Simulation summary

* Ga3Mo3Ge2As (#5): r²SCAN+rVV10 density 8.88 g/cm³, energy above competing phases 54 meV/atom, cohesive energy 4.45 eV/atom, states at Fermi level 0.48 per eV per atom
* NaPb6GdTh8Cl48 (P-3): r²SCAN+rVV10 density 4.21 g/cm³, energy above competing phases 77 meV/atom, cohesive energy 4.34 eV/atom
* Pt3NiHgO8 (#166): r²SCAN+U density 9.43 g/cm³, energy above competing phases 69 meV/atom
* Pb5NaCs6Br18 (#2): r²SCAN+rVV10 density 4.77 g/cm³, energy above competing phases 22 meV/atom, cohesive energy 3.08 eV/atom, states at Fermi level 0.20 per eV per atom
* MgNiIn4Al4F30 (P-1): r²SCAN+rVV10 density 4.33 g/cm³, energy above competing phases 14 meV/atom, cohesive energy 4.67 eV/atom
* Li7Pt2Ag9Sn6 (P3m1): r²SCAN density 8.42 g/cm³, energy above competing phases 31 meV/atom, cohesive energy 3.13 eV/atom, states at Fermi level 0.25 per eV per atom
* Au2Mo3Si6 (#139): r²SCAN density 8.97 g/cm³, energy above competing phases 153 meV/atom, cohesive energy 4.94 eV/atom, states at Fermi level 0.47 per eV per atom
* Zn4Co4La7LiNaB4 (#107): r²SCAN+rVV10 density 5.88 g/cm³, energy above competing phases 32 meV/atom, cohesive energy 4.32 eV/atom, states at Fermi level 0.78 per eV per atom
* Ta2MgB6 (#166): r²SCAN density 9.18 g/cm³, energy above competing phases -75 meV/atom, cohesive energy 6.75 eV/atom, states at Fermi level 0.08 per eV per atom
* Ba3Bi3O8 (P-1): r²SCAN+U density 7.82 g/cm³, energy above competing phases 33 meV/atom
* inverse spinel Ga2MgO4 (#74): r²SCAN density 5.34 g/cm³, energy above competing phases 5 meV/atom, cohesive energy 5.04 eV/atom; vs expt.: Ga2MgO4 (inverse spinel, Fd-3m): density = 5.33 g/cm³
* WNb2Ti4Sb (#139): r²SCAN density 8.20 g/cm³, energy above competing phases 124 meV/atom, cohesive energy 5.38 eV/atom, states at Fermi level 1.04 per eV per atom
* Mo2V2O11 (#1), nonmagnetic calculation: r²SCAN+rVV10 density 3.89 g/cm³, cohesive energy 5.76 eV/atom
* NiFeSb6 (#201): r²SCAN density 7.46 g/cm³, energy above competing phases -10 meV/atom, cohesive energy 3.16 eV/atom, states at Fermi level 0.00 per eV per atom; vs expt.: Fe0.5Ni0.5Sb3 (alloy, CoAs3 type, Im-3): density = 7.411 g/cm³ (powder, directly measured, not X-ray density)
* Al5Co2 (#194): r²SCAN density 4.45 g/cm³, energy above competing phases -17 meV/atom, cohesive energy 4.32 eV/atom, states at Fermi level 0.12 per eV per atom; vs expt.: density = 4.329 g/cm³ (X-ray)
* SnHfO4 (#30): r²SCAN+rVV10 density 8.36 g/cm³, cohesive energy 6.46 eV/atom
* Pd10NiBi5Te7 (#8): r²SCAN density 9.82 g/cm³, energy above competing phases 26 meV/atom, cohesive energy 3.49 eV/atom, states at Fermi level 0.42 per eV per atom
* GaNi3B2 (#12): r²SCAN density 7.98 g/cm³, energy above competing phases 34 meV/atom, cohesive energy 5.14 eV/atom, states at Fermi level 0.26 per eV per atom
* Mg9SrK17OF35 (#107): r²SCAN+rVV10 density 3.02 g/cm³, cohesive energy 4.51 eV/atom
* GaIr4Ta3 (#12): DFT-LDA density 19.15 g/cm³, energy above competing phases 79 meV/atom, states at Fermi level 0.58 per eV per atom
* Hf2N2S (#164): r²SCAN+rVV10 density 9.81 g/cm³, energy above competing phases 15 meV/atom, cohesive energy 7.25 eV/atom
* VMgO2 (#13): r²SCAN density 4.67 g/cm³, energy above competing phases 20 meV/atom, cohesive energy 5.61 eV/atom
* SrLa5ZnW2O13Cl5 (P-1): r²SCAN+rVV10 density 6.38 g/cm³, energy above competing phases 66 meV/atom, cohesive energy 6.24 eV/atom
* Mg32PtV7O40 (P2/m): r²SCAN+U density 4.27 g/cm³, energy above competing phases 88 meV/atom